Calculated properties

Calculations on a neutral Li vacancy (V_Li) (6-fold site) in Li4CdP2 in R-3m (28-atom simulation cell) with PBEsol+D3 yield a calculated widest band gap in the vicinity of the Fermi level of 0.593 eV and a calculated electronic gap between occupied and empty levels of 0.000 eV. With DFT (r2SCAN), we obtain for the (001) surface of Ag2SeO4 in Fddd (15.7 Å film) a calculated E_gap of 1.08 eV. Calculations on a (010)-oriented YSbS3 surface in P21/m (thickness t = 12.2 Å) with hybrid DFT (HSE06) yield a calculated minimum vertical band gap of 2.257 eV. With r2SCAN+D4+SOC, we obtain for the (11-20) surface of CsKZn2As2 in P-3m1 (8.4 Å film) (remark: doubtful: it includes the strain energy of another functional's geometry) a specific surface energy of 0.46 J m-2.